Calculated properties

Compound & Symmetry & Functional & Result \\
\hline
hexagonal scandium(III) selenite & #176 & hybrid DFT (HSE06) & theoretical minimum vertical gap between the valence and conduction bands 5.83 eV; theoretical band-gap energy (incl. SOC) 5.71 eV \\
C10H6CdN12 & I41/amd & hybrid DFT (HSE06) & theoretical minimum vertical gap between the valence and conduction bands 4.43 eV; theoretical band-gap energy (incl. SOC) 4.43 eV \\
K3PaTa2O9 & P-3m1 & hybrid DFT (HSE06) & theoretical minimum vertical gap between the valence and conduction bands 4.54 eV; theoretical band-gap energy (incl. SOC) 4.21 eV; theoretical E$_{g}$^dir (with SOC) 4.28 eV \\
trigonal INaNiO$_{6}$ & #149 & hybrid DFT (HSE06) & theoretical minimum vertical gap between the valence and conduction bands 3.36 eV; theoretical band-gap energy (incl. SOC) 3.19 eV; theoretical E$_{g}$^dir (with SOC) 3.32 eV \\